{"compound": "AgPd14Mn", "space_group": "P4/mmm", "system": "neutral Pd vacancy (V_Pd) (site 3 of 5), 32 atoms/cell", "method": "r²SCAN", "DOS near E_F (about ±0.4 eV) [states/eV per atom]": 1.145, "degree of spin polarisation around E_F [%]": -22.15, "net magnetic moment of the simulation cell (spin only) [Bohr magnetons]": 17.15, "highest spin moment of any atom [Bohr magnetons]": 4.320}
{"compound": "GaZnMg6", "space_group": "Fmmm", "system": "In-on-Mg substitution (In_Mg) (next to 2 Ga, 8 Mg and 2 Zn), 1/24 substitution", "method": "GGA-PBEsol", "remark": "doubtful: it relaxed to a cell whose proportions differ from the given one's by over 8%", "DOS near E_F (about ±0.4 eV) [states/eV per atom]": 0.393}